First-principles data

| crystal | symmetry | case | method | remark | result |
|---|---|---|---|---|---|
| β-Si3N4 | P63/m | interstitial Pt (Pt(i)) diffusion, path: the lowest for long-range travel along one line, charge 0 | DFT (PBEsol) | not checked against measurements | E_m 0.48 eV; activation volume for migration (positive when the barrier increases with pressure) -0.4 Å3; ∂E_m/∂ε_biax in the (001) plane, tensile strain positive -17 meV/%; minimum strain derivative of the migration barrier over orientations, uniaxial stress along [100] (tensile strain positive) -106 meV/%; largest (most positive) strain coefficient of the migration energy among orientations, under uniaxial tension along [100] 69 meV/% |
| the reaction SiH3Cl* → SiH2Cl* + H* on Si-terminated tetragonal WSi2(112) | - | - | rev-vdW-DF2 | this method missed its lab check; the saddle is mainly another motion than the bond's breaking | transition-state energy relative to the adsorbed reactant 0.29 eV; transition-state energy referenced to the vapour-phase reactant -0.04 eV |
| α-cristobalite SiO2(101) with 4.9 single silanols per nm² | - | band of the O-H stretch of hydrogen-bonded OH bonded to Si (the highest in wavenumber of 3 such; one mode per cell) at the reacting site after the step O-H* + Si(nPr)(OMe)3 → O-Si(nPr)(OMe)2* + MeOH, 1.6 nm² cell | DFT (PBEsol) | the product may have lower forms | mean length of the bonds involved in the stretch 0.991 Å |
| Al2Cu | I4/mcm | interstitial B atom, most stable site, B next to 5 Al and 2 Cu | r2SCAN meta-GGA | - | Bader charge on B -2.66 e; QTAIM atomic basin volume of B 18.6 Å3 |
| isolated slab of 5 cation layers cleaved from bulk brookite TiO2 parallel to (210) | - | indexed on a 9.2 × 5.4 × 5.1 Å cell, bare | one-shot HSE06 on r²SCAN+rVV10 orbitals and geometries | not checked against measurements; the k-mesh can miss a band edge | average ionization potential of the two surfaces 8.22 eV |
| two-atom system of uncharged Ga and Ge in free space | - | lowest electronic state found, classical scattering by the repulsive part of the potential, by centre-of-mass energy | scalar-relativistic PBE0 | not checked against measurements | transport cross-section σ_tr at E = 100 eV 3.67 Å²; transport cross-section σ_tr at E = 300 eV 2.34 Å²; transport cross-section σ_tr at E = 1000 eV 1.30 Å²; transport cross-section σ_tr at E = 3000 eV 0.662 Å² |
| the gas-phase reaction Te(NMe2)2 → Te(NMe2) + NMe2 | - | - | a collision-limit estimate on CCSD(T)//PBE0-D3(BJ) | not checked against measurements | log10(k∞,max/s⁻¹) at 200 °C -0.2; log10(k∞,max/s⁻¹) at 300 °C 3.3; log10(k∞,max/s⁻¹) at 400 °C 5.7 |
| wurtzite Al0.75Sc0.25N co-doped with Mg (2.08% of cation sites) and Hf (2.08% of cation sites) | - | stress-free, one quasi-random Al34Sc12HfMgN48 cell | r²SCAN+rVV10 | - | average effective coordination number of Hf 4.0; mean bond length around Hf 2.054 Å; average effective coordination number of N 3.8; mean bond length around N 1.935 Å |
| amorphous InGaZnO4 of low density (4.75 g/cm³) | - | O atom (bonded to 2 In and 2 Zn; 2.76 Å from the defect) at an O vacancy (charge 0; the missing O was bonded to 3 In; nearest metals In at 1.7 Å, In at 1.9 Å, In at 2.0 Å, Zn at 3.1 Å and Zn at 3.4 Å) | r2SCAN meta-GGA | such values missed their lab check; a learned potential made the glass | ¹⁷O QCC (C_Q) -1.87 MHz; η (EFG) 0.64 |
| amorphous indium gallium oxide with an atomic In:Ga ratio of 1:2 | - | Ga atom (bonded to 4 O; 3.77 Å from the defect) at interstitial H (charge +1; as a hydroxyl; nearest metals Ga at 2.5 Å, Ga at 2.5 Å, Ga at 2.7 Å, Ga at 3.3 Å and Ga at 3.5 Å) | r2SCAN meta-GGA | not checked against measurements; a learned potential made the glass; without the cell's charged background, about 0.2 eV higher per unit of positive charge; with the core hole its sign may differ | initial-state ΔBE(Ga 1s) vs. the Ga mean in the defect-free film -0.10 eV; initial-state Ga 1s core-level binding energy shift relative to the same atom in the defect-free structure 0.06 eV |
| cluster of 4 Ta atoms on adsorbate-free Si(100) in the p(2×2) buckled-dimer reconstruction | - | lowest form found, unreacted with the surface | DFT (PBEsol) | the same calculation in r2SCAN+rVV10 missed its lab check; an atom lies within the surface; the flat form isn't level | formation energy per atom relative to the bulk metal 1.01 eV; E_bind per atom, free-atom reference (positive = stable) 7.92 eV |
| bare NiSi(010), in the setting Pnma, whose b is the shortest axis | - | P atom (bonded to 3 H, and to Ni of the surface) of intact adsorbed PH3, coverage 0.89 per nm² | r²SCAN on r²SCAN+rVV10 geometries | the thin slab distorts; the surface is metastable, as it has a lower form; at best metastable, as a reacted form is lower | ground-state Bader charge of P 1.53 e; Bader charge on P in the core-hole state, including the charge of the hole 0.27 e; adsorbate's uptake of Bader electrons in response to core ionisation (overstates the charge transfer) 0.67 |